DFT results

| compound | symmetry | case | experiment | theory | result |
|---|---|---|---|---|---|
| Rb2CdGeS4 | Pca21 | - | - | r²SCAN+rVV10 | cell volume per atom 27.5 Å3/atom |
| PdSn2O6 | P4_2/mnm, tetragonal | - | - | DFT-r2SCAN | optical dielectric constant calculated with r2SCAN 6.51 |
| RbBiSb | C2/m, monoclinic | - | - | DFT-r2SCAN | shear modulus μ 5 GPa; E 13 GPa |
| gallium arsenide | - | temperature: 300 | thermal conductivity 46 W/(m K) (typical value) | DFT-HSE06 | lattice part of the thermal conductivity parallel to c at 300 K (Boltzmann transport theory, HSE06 hybrid DFT) 45.07 W/(m K) |
| IrOs2O6 | P4_2/mnm, tetragonal | - | - | DFT-r2SCAN | E_form -1.05 eV atom⁻¹ |
| SiBAs | Imm2, orthorhombic | - | - | HSE06 with spin-orbit coupling where it matters, at 300 K | density of states effective mass for electrons mde with the HSE06 hybrid functional 1.18 m_0 |
| Y5Ga2Pb13 | Pmm2, orthorhombic | - | - | DFT-r2SCAN | magnetization M 0.00 Bohr magnetons per atom |
| Sc2O | P-3m1, trigonal | - | - | DFT-PBEsol | E_form -2.04 eV atom⁻¹ |
| scandium(III) selenide | Fddd, orthorhombic | - | - | DFT-r2SCAN | E_form -1.97 eV atom⁻¹ |
| LaZn2NbN4 | I-42m, tetragonal | - | - | DFT-HSE06 | calculated minimum vertical gap between the valence and conduction bands 3.49 eV; bandgap calculated with spin–orbit coupling (SOC) 2.49 eV |
| Hg2GaTe3Br | Pc, monoclinic | - | - | r²SCAN+rVV10 | crystal density 6.62 g/cm^3; cohesive energy 2.26 eV atom⁻¹ |
| Hf2Ti3GeO12 | P-1, triclinic | - | - | DFT-r2SCAN | cell volume per atom 10.3 Å3/atom |
| ScCu2Si2 (114) surface | I4/mmm, tetragonal | - | - | DFT-r2SCAN | surface energy γ 1.61 J m-2 |
| CsAlO2 | P2/m | - | - | r²SCAN0 | static relative permittivity 9.3 |
| ordered GeAs1.5P0.5 | Cm, monoclinic | temperature: 900, bands: hse06, carriers: holes, doping: 19 | - | AMSET without the carriers' screening of phonons (r²SCAN's bands fitted to HSE06's, with spin-orbit coupling) | Seebeck coefficient calculated with AMSET at 900 K and a hole concentration of 10¹⁹ cm⁻³ 483 μV/K; AMSET-calculated p-type power factor maximized over carrier concentration at 900 K 61.6 μW/(cm K²); AMSET best-axis power factor S²σ at optimal hole doping at 900 K 76.6 μW/(cm K²); ratio of the maximum p-type power factor along the best axis to the worst-axis power factor at the same carrier concentration (AMSET, 900 K) 1.6; peak p-type ZT at 900 K with an assumed lattice thermal conductivity 2.53 |
| Pt7I8Br6 | Cmce, orthorhombic | - | - | DFT-r2SCAN | cell volume per atom 34.2 Å3/atom |